First-principles data

In2P2S2Te5Se [#1], +1% uniaxial deformation along [010] by PBEsol → volume 30.5 Å^3/atom
Be2Cd2SSe3 [#156] by HSE06 → volume 21.9 Å^3/atom